Simulation summary

[r2SCAN+rVV10] Gd₂(C₃H₂O₆)₃·6H₂O (R32): log moment slope with log volume = 0.01, hydrostatic bulk modulus = 40.0 GPa
[r2SCAN meta-GGA] CaPdAl (Pnma): interband ε2 (0.5 eV) = 69, interband ε2 (0.75 eV) = 51, interband ε2 (1 eV) = 32, interband ε2 (1.25 eV) = 26, interband ε2 (1.5 eV) = 21, interband ε2 (2 eV) = 12
[r2SCAN meta-GGA] NbCr4Sn (F-43m): permittivity at 633 nm (ε1) = 4.3, permittivity at 633 nm (ε2) = 32
[r2SCAN+U] Ba₂YCu₂InO₇ (P4/mmm): formation energy = -2.26 eV/atom
[r2SCAN meta-GGA] normal spinel magnesium orthotitanate (Fd-3m): mean Bader basin volume (Mg) = 4.5 Å³, mean Bader basin volume (Ti) = 8.2 Å³, mean Bader basin volume (O) = 14.1 Å³
[r2SCAN+rVV10] C12H12I3N2Sb (P-1): hole mass (at 22° from [10−1]) = 2.2 m_e, hole mass (at 3° from [111]) = 5.5 m_e, hole mass (at 11° from [01−1]) = 12 m_e
[r2SCAN meta-GGA] Sr₂Ni₄Ga₃Sn (P-4m2): nearest neighbours (Ni–Ga) = 2.42 Å, nearest neighbours (Ni–Sn) = 2.55 Å, nearest neighbours (Sr–Ni) = 3.18 Å
[r2SCAN shifted to the HSE06 gap + SOC] Na₃I₂Br (I4/mmm): onset of direct absorption at 1 per μm = 4.58 eV, calculated onset above band gap = 0.08 eV, onset of direct absorption at 10 per μm = 5.82 eV, direct absorption at 589 nm = 0.00 per μm, efficiency of an ideal solar cell 0.5 μm thick by direct absorption = 0.0 %
[r2SCAN meta-GGA] La₂Cu₂AsO₂Te (P4mm): states at Fermi level with spin-orbit coupling = 0.22 per eV per atom
[r2SCAN meta-GGA] Tl₂Cu₂ZrS₄ (C2/m): nearest neighbours (Cu–S) = 2.29 Å, nearest neighbours (Zr–S) = 2.60 Å, nearest neighbours (Tl–S) = 3.13 Å
[r2SCAN meta-GGA] La₂InGe₂ (Pbam): electrons per atom (filled shells, La 5d) = 2.1, band centre from the Fermi level (filled shells, La 5d) = -2.17 eV, electrons per atom (filled shells, La 4f) = 0.2, band centre from the Fermi level (filled shells, La 4f) = -1.55 eV, electrons per atom (filled shells, In 5s) = 1.3, band centre from the Fermi level (filled shells, In 5s) = -5.08 eV
[r2SCAN+rVV10] Y₃Bi₂S (P-3m1): unscreened plasma energy of free electrons = 3.12 eV, least unscreened plasma energy over polarisations = 2.24 eV, lowest plasmon = 15.46 eV, interband onset = 0.37 eV, sunlight absorbed by an opaque piece = 59 %, daylight through a 10 nm film = 36 %
[r2SCAN meta-GGA] Bi₁₄O₂₀(SeO₄) (P1): nearest neighbours (Se–O) = 1.65 Å, nearest neighbours (Bi–O) = 2.09 Å
[r2SCAN meta-GGA] Y₂Pt₃ZnSn₄ (P-4m2): states at Fermi level with spin-orbit coupling = 0.38 per eV per atom
[r2SCAN+U] BaCo(PO₄)₂ (R-3): bulk modulus = 70 GPa
[r2SCAN shifted to the HSE06 gap] EuSbO₄ (P2₁/c): refractive index at 589 nm (nearly perpendicular to the bc plane) = 1.92, refractive index at 589 nm (at 4° from c) = 1.99, refractive index at 589 nm (along b) = 2.00